DFT results

PBE0-D3(BJ) gives gaseous SbCl3(NMe3) a shortest Sb–Cl bond distance between the central atom and a ligand of 2.355 Å, a r_max(Sb–Cl), central atom to ligand of 2.392 Å, a central-atom-to-ligand Sb-N distance of 2.649 Å, an IAO partial charge of the central Sb atom of 1.06 e and a net Bader charge on the Sb center of 1.62 e.
ωB97X-D3(BJ) predicts that gaseous SbCl2(SMe)⁺ (doublet, cation of: dichloro(methanethiolato)antimony) has a min. Sb-Cl distance (centre to ligand) of 2.287 Å, a longest center-to-ligand Sb–Cl distance of 2.295 Å, a Sb-S internuclear distance of 2.579 Å, an angle Cl-Sb-Cl of 98 degrees, a smallest Cl–Sb–S bond angle of 86 degrees and a θ_max(Cl–Sb–S) of 93 degrees.
ωB97X-D3(BJ) gives gaseous SbCl3(OH2)⁺ (doublet, cation of: aquatrichloroantimony) a min. Sb-Cl distance (centre to ligand) of 2.253 Å, a longest center-to-ligand Sb–Cl distance of 2.288 Å, a Sb-O internuclear distance of 2.404 Å, a smallest Cl–Sb–Cl valence angle of 104 degrees, a largest Cl–Sb–Cl bond angle of 107 degrees and a smallest Cl–Sb–O bond angle of 87 degrees.